First-principles data

LuAgTeSe [P2<sub>1</sub>2<sub>1</sub>2<sub>1</sub>, no. 19] was studied in HSE06, where its calculated least direct gap equals 1.68 eV.
Ba2LaPaO6 [Fm-3m] was studied in r2SCAN, where its calculated least direct gap equals 3.84 eV.